Calculated properties

hexagonal KZn4SbO7 (space group P6_3mc) by Boltzmann equation in r²SCAN → off-diagonal fraction κ_OD/κ_L at 300 K (BTE, r2SCAN) 8.41 %, max/min LTC anisotropy at 300 K (DFT-r2SCAN + BTE) 1.08, r2SCAN BTE phonon thermal conductivity κ_ph in the direction of poorest heat conduction at 300 K 4.41 W/m-K, r2SCAN Boltzmann-equation mean phonon linewidth relative to frequency at 300 K 2.19 %, average lattice thermal conductivity at 300 K (r2SCAN) 4.66 W/m-K